First-principles data

With optB88-vdW, we obtain for trigonal Pt2WSSe5 in #156 (remark: without LO-TO splitting) a highest phonon wavenumber at q = 0 (without LO–TO splitting) of 317 cm-1. With GGA-PBEsol, we obtain for trigonal Mo2AlInO8 in #164 a volume per atom of 16.0 A^3/atom. With rVV10, we obtain for monoclinic BiSb3S4Te2 in #8 a ΔHf of -0.33 eV atom⁻¹. With MACE-MPA-0 (machine-learned potential), we obtain for orthorhombic Sc2SSe2 in #71 a shear modulus (VRH average) of 33.46 GPa, a VRH Young's modulus of 79.57 GPa, a VRH Poisson's ratio of 0.189, a longitudinal wave velocity of the polycrystalline aggregate of 4.692 km s⁻¹, a speed of sound (shear waves, polycrystal) of 2.905 km s⁻¹ and a Debye temperature derived from elastic moduli of 333.2 K. With HSE, we obtain for triclinic V5NbHf2S12 in #1 a softest optical mode frequency at q = 0 (negative if unstable) of 62.81 cm-1. With r²SCAN, we obtain for Pb4Cd2Se3STe2 in Cm a mean nearest-neighbour (NN) distance of selenium for a coordination number of 6 of 3.048 Å and a mean nearest-neighbour (NN) distance of sulfur for a coordination number of 6 of 2.935 Å. With GGA-PBEsol, we obtain for tetragonal VNi2AgS4 in #111 a bulk modulus B of 46 GPa. With r²SCAN, we obtain for TlLiCa3O4 in Cm a mean first-shell distance at the Ca site of 2.295 Å. With PET-OMAD-S+D3(BJ) (machine-learned potential), we obtain for hexagonal BiMgLi in #186 a volume per atom of 23.5 A^3/atom. Calculations on orthorhombic AlAg2Sr2 in #71 with GGA-PBEsol yield a ΔHf of -0.28 eV atom⁻¹. With MACE-MPA-0+D3(BJ) (machine-learned potential), we obtain for orthorhombic Hf2N2Se in #71 a ΔHf of -1.72 eV atom⁻¹. With GGA-PBEsol, we obtain for MoZr2N in Immm a ΔHf of -0.75 eV atom⁻¹.